First-principles data

formula  system  method  remark  result
H-terminated Si(001)-(2×1)  reaction SiH3(g) + H* → SiH4(g) (abstraction by a radical) at a surface Si atom, slab model with a 2.36 nm² lateral cell  HSE06-D3(BJ)//r2SCAN+rVV10  not checked against measurements  E<sub>ads</sub> before reaction (negative = bound) -0.34 eV; energy change on going from the separated reactants to the separated products -0.54 eV; energy change from separated reactants to products still adsorbed on the surface -0.88 eV; E<sub>des</sub> (product) 0.34 eV
α-cristobalite SiO2(101) with 4.9 single silanols per nm²  etch step (*O)Si(OH)3 + H2O(g) → *OH + Si(OH)4(g) (H2O breaking the last Si-O back bond, with a neighbouring group of the surface as the proton's relay; once the site has reacted with 2 H2O), 1.63 nm² cell  rev-vdW-DF2//r2SCAN+rVV10  not checked against measurements  adsorption energy E<sub>ads</sub> before reaction (negative = exothermic) -0.71 eV; ΣE(isolated products) − ΣE(isolated reactants) 0.71 eV; overall reaction energy at the best site identified (reactants and products both separated) 0.61 eV; relative energy of the adsorbed product state (separated reactants = 0) -0.43 eV; energy required to desorb the volatile reaction product 1.15 eV